First-principles data

1. Cu3Au-type NbIr3: r2SCAN meta-GGA net moment 0.0 μB per atom